DFT results

[r2SCAN+rVV10] a-GeSbTe (atomic ratio Ge:Sb:Te = 45:18:37) (remark: a learned potential made the glass; its conductivities tend to be high): Cahill-Watson-Pohl minimum thermal conductivity at T = 300 K = 0.33 W/m·K, Cahill-Pohl lower limit to the thermal conductivity at high T = 0.33 W/m·K, longitudinal sound velocity = 2.75 km s⁻¹, transverse sound velocity = 1.54 km s⁻¹
[r2SCAN+rVV10] a-Sn–Zn–Ge–O (26.5 at.% Sn, 4.5 at.% Zn, 3.8 at.% Ge and 65.2 at.% O) (remark: a learned potential made the glass): isochoric specific heat capacity from harmonic phonons at 500 K = 0.466 kJ/(kg K), isochoric specific heat capacity from harmonic phonons at 600 K = 0.482 kJ/(kg K)
[r2SCAN+rVV10] amorphous Zr62Hf38 oxynitride with 38% N (remark: a learned potential made the glass): clamped-ion relative permittivity = 5.89, static dielectric constant ε0 = 30.0
[r2SCAN meta-GGA] amorphous Cu61Si39 (remark: a learned potential made the glass; some cells are partly ordered): Kubo–Greenwood ρdc at 300 K = 143 μΩ·cm